compound	space group	method	remark	directionally averaged hole effective mass (harmonic mean) [m_0]
Cu2GaVS4	I-4	WC	doubtful	1.140